DFT results

Al2GaB3N6 in Cm, +1.5% uniaxial strain along [010]
functional: PBE+D3(BJ)
remark: doubtful
directional harmonic mean hole mass ⟨1/m_h*⟩⁻¹: 0.816 m0

AlIn2Sc3N6 in P3m1
functional: revTPSS
directional harmonic mean hole mass ⟨1/m_h*⟩⁻¹: 0.529 m0